Computed values

Sr2Mg2ZnCu3Si4 (Cm) was studied in PET-OMat-S (machine-learned potential), where its aggregate shear-wave velocity VS equals 2.982 km s⁻¹ and its θD^el equals 370.2 K.
Cd4SnGe3As8 (C2) was studied in PET-MAD-S 1.6 (machine-learned potential), where its aggregate shear-wave velocity VS equals 2.231 km s⁻¹ and its θD^el equals 250.3 K.
Ta2Ti3NbW8Cr2 (Pm) was studied in PET-OMat-S (machine-learned potential), where its aggregate shear-wave velocity VS equals 2.055 km s⁻¹ and its θD^el equals 273.9 K.
Ag7AuAlGeSb (Cm) was studied in PET-OMAD-S (machine-learned potential), where its aggregate shear-wave velocity VS equals 1.446 km s⁻¹ and its θD^el equals 188.4 K.
Within PET-MAD-S 1.6 (machine-learned potential), Hf4Zr4C4N (C2/m) is found to have an aggregate shear-wave velocity VS of 3.347 km s⁻¹ and a θD^el of 441.8 K.
Within PET-MAD-S 1.6 (machine-learned potential), NaLiTaNbTe4 (C2/m) is found to have an aggregate shear-wave velocity VS of 2.137 km s⁻¹ and a θD^el of 244.0 K.
PbGe3Si14C2 (Pm) was studied in PET-MAD-S 1.6 (machine-learned potential), where its aggregate shear-wave velocity VS equals 3.756 km s⁻¹ and its θD^el equals 461.5 K.
LiMgLa2Au4Zn4 (C2/m) was studied in SevenNet-l3i5 (machine-learned potential), where its aggregate shear-wave velocity VS equals 1.093 km s⁻¹ and its θD^el equals 134.5 K.
Sr6N2BiSb (Fm-3m) was studied in PET-MAD-S 1.6 (machine-learned potential), where its aggregate shear-wave velocity VS equals 2.674 km s⁻¹ and its θD^el equals 288.9 K.
Within DFT (r2SCAN), Sr2ZnPAs (Cmc2_1) is found to have an aggregate shear-wave velocity VS of 2.595 km s⁻¹ and a θD^el of 288.6 K.
Within PET-OMat-S (machine-learned potential), HfZr3Fe4Cu2 (P1) is found to have an aggregate shear-wave velocity VS of 2.193 km s⁻¹ and a θD^el of 294.6 K.
Within DFT (PBEsol), Ti4NbGa3 (I4/mcm) is found to have an aggregate shear-wave velocity VS of 3.288 km s⁻¹ and a θD^el of 433.6 K.